| Crystal | Space group | System | Theory | Remark | Computed Eg [eV] | expt. |
|---|---|---|---|---|---|---|
| Al3As2BP2 | Cm | - | GGA-PBEsol | - | 0.85 | - |
| ZrTiS4 | P2/m | sheet, 2 layers | DFT-LDA | - | 0.29 | - |
| ZrTa3Ga2 | Fmm2 | (110) surface, 4.5 Å film | HSE06 hybrid DFT | - | 0.00 | - |
| ZnCd3STe3 | R3m | - | SCAN | - | 0.90 | - |
| Sc4RhInGa2 | R-3m | - | HSE06 hybrid DFT | - | 0.00 | - |
| Ta11Ru | Immm | (001) surface, 13.7 Å film | HSE06 hybrid DFT | - | 0.00 | - |
| CKNSe | P21/c | (010) surface, d_slab = 11.2 Å | r2SCAN meta-GGA | doubtful: the cell isn't fully relaxed | 4.37 | - |
| Zn7Al | I4/mmm | (100) surface, 5.8 Å film | GGA-PBEsol | - | 0.00 | - |
| GaAlB2P4 | Cm | (010) surface, 5.2 Å film | HSE06 hybrid DFT | - | 0.42 | - |
| CaYPt2 intermetallic | P4/mmm | (110) surface, d_slab = 4.9 Å | HSE06 hybrid DFT | - | 0.00 | - |
| indium gallium sulfide (InGaS2) | P63mc | - | HSE06@PBE | - | 1.86 | - |
| copper silicide (Cu5Si) | P-62m | (10-10) surface, d_slab = 3.8 Å | HSE06 hybrid DFT | - | 0.00 | - |
| cadmium zinc mercury telluride (CdZn2HgTe4) | I-4 | - | r2SCAN meta-GGA | - | 1.00 | - |
| tin mercury sulfide (Sn2HgS3) | I4/mmm | (100) surface, d_slab = 7.9 Å | HSE06 hybrid DFT | - | 1.93 | - |
| bismuth gallium oxide (BiGaO3) | Pnma | - | DFT-LDA | - | 2.87 | - |
| rubidium fluoride (RbF2) | I4/mmm | - | HISS+SOC | - | 0.00 | - |
| cadmium mercury sulfide (CdHg4S5) | Cm | (010) surface, d_slab = 6.2 Å | HSEsol | - | 1.81 | - |
| Re2SSe2Te | P-1 | isolated sheet, 1 ML | GW (G0W0 from r2SCAN) | - | 2.14 | - |
| indium gallium aluminum phosphide (InGaAl4P6) | P1 | - | evGW@r2SCAN | - | 2.51 | - |
| TiAu3Zn2 intermetallic | P4/mmm | (110) surface, d_slab = 8.6 Å | HSE06 hybrid DFT | - | 0.00 | - |
| Mg8Pt2Bi3 intermetallic | Cmmm | - | DFT-LDA | - | 0.00 | - |
| scandium gallium oxide (ScGaO3) | R-3 | - | HSE06 hybrid DFT | - | 5.96 | - |
| yttrium cobalt germanide (YCoGe2) | Cmcm | (100) surface, d_slab = 6.1 Å | r2SCAN+rVV10 | - | 0.00 | - |
| CsGeS5Ta | P-1 | - | HSE12 | - | 2.18 | CsGeS5Ta (triclinic): band gap 1.99 eV |
| V3Mo2Ru intermetallic | P4/mmm | (110) surface, d_slab = 4.3 Å | r2SCAN+SOC | - | 0.00 | - |
| Ag2ClF2 | Fddd | (001) surface, d_slab = 9.5 Å | HSE06 hybrid DFT | - | 0.00 | - |
| In2GaP2Sb | Cm | (010) surface, 4.2 Å film | HSE06 hybrid DFT | - | 2.22 | - |
| Ba5SnS6 | C2/m | (010) surface, 6.6 Å film | r2SCAN+SOC | - | 1.09 | - |
| iridium nickel selenide (IrNiSe4) | C2/m | - | HSE06+D3(BJ) | - | 0.00 | - |
| nickel tin selenide (Ni5SnSe2) | I4/mmm | isolated sheet, 2L | HSEsol | - | 0.00 | - |
| AlAs2Ga2InP2 | Fmm2 | - | r2SCAN meta-GGA | - | 1.40 | - |
| CdZn4S2Se3 | R3m | (11-20) surface, 6.0 Å film | HISS | - | 3.36 | - |